Formula	Symmetry	System	Theory	Remark	Atomic volume [A^3/atom]
rhombohedral AgCuNiSn	R3m	-	r2SCAN+rVV10	-	14.9
tetragonal GeMoSi	I4mm	-	SevenNet-0 (machine-learned potential)	-	14.4
Au6AsPO8	P23	-	vdW-DF	-	15.8
cubic Au$_3$Co	Pm$\bar{3}$m	-	PET-OMat-S (machine-learned potential)	not the ground state	16.5
monoclinic CHf$_6$N$_5$	C2/m	-	PBEsol	-	11.5
ScHf5	P-62m	at 2 GPa	PBE	-	22.1
orthorhombic Ag$_2$CuSn	Pmm2	+1% strain applied along the [010] axis	PBEsol	-	16.9
orthorhombic I$_2$LaN$_2$Sb	Pmm2	pressure: 2 GPa	PBE+D3(BJ)	-	25.2